DFT-r2SCAN run on Na2Cm2Ti3O10 [I4/mmm] finished: sizes of spin moments (with spin-orbit coupling, Cm) = 6.38 μB
DFT-r2SCAN run on RuCs2Te3O12 [R-3m] finished: sizes of spin moments (with spin-orbit coupling, Ru) = 1.14 μB